* CuGe (P63/mmc): mBEEF (remark: doubtful: it includes the strain energy of another functional's geometry) ΔE_f 0.05 eV/atom
* BiSb7O14 (P1): TPSS (remark: doubtful: it includes the strain energy of another functional's geometry) ΔE_f -1.38 eV/atom
* Zr2C (dizirconium carbide) (R-3m): GGA-PBEsol ΔE_f -0.69 eV/atom
* AuAg6In2 (C2/m): r²SCAN+SOC ΔE_f -0.08 eV/atom
* PdNiGeSi (Pmc21): r²SCAN ΔE_f -0.40 eV/atom
* Rb4AlIn2GaAs4O2 (P1): r²SCAN ΔE_f -1.04 eV/atom
* RhNi3Se8 (P-3m1), sheet, 1 layer: PET-OMat-S (machine-learned potential) (remark: doubtful: it includes the strain energy of another functional's geometry) ΔE_f -0.26 eV/atom
* Hf3V3Ag4 (Amm2): r²SCAN ΔE_f 0.06 eV/atom